In4SnO8 in C2/m; vdW-DF-C09; average electron effective mass: 0.20 mₑ
orthorhombic CsAsO3 in Pmmn, #59; PBEsol; average electron effective mass: 0.51 mₑ